PET-OMat-S (machine-learned potential) gives Ba2IrO4 (I4/mmm, #139) (+1.2% shear, axes [100] and [001]) (remark: without LO-TO splitting) an ω_max(Γ) of 526 cm-1.